Q: What does the study of a defect (r2SCAN+rVV10, against HSE06's band edges) give for sulfur incorporated on the chlorine sublattice (S_Cl) in Cs₂Sn₂ICl₅ in Amm2?
A: The defect's formation energy in mid-gap, under the growth that favours it is -0.14 eV.